Simulation summary

DFT-HSE06 run on delafossite YCuO2 [R-3m] finished: magnetic moment = 0.00 μ_B/atom
DFT-PBEsol run on Y2BiO2 [I4/mmm] finished: magnetic moment = 0.00 μ_B/atom
DFT-HSE06 run on In4Sb2S9 [P-3c1] finished: magnetic moment = 0.00 μ_B/atom
DFT-r2SCAN run on Fe7Si [Fm-3m] finished: magnetic moment = 2.33 μ_B/atom
DFT-r2SCAN run on ZnInAlSe4 [I-4] finished: magnetic moment = 0.00 μ_B/atom
r²SCAN+rVV10 run on BiInS4 [P2/m] finished: magnetic moment = 0.00 μ_B/atom
r²SCANh run on BaSr3Zr4O12 [P4/mmm] finished: magnetic moment = 0.00 μ_B/atom
DFT-r2SCAN run on RbSc3Se4 [P63/mmc] finished: magnetic moment = 0.00 μ_B/atom